1. GaSbO4 (space group No. 65): r2SCAN+rVV10 calculated band gap 1.97 eV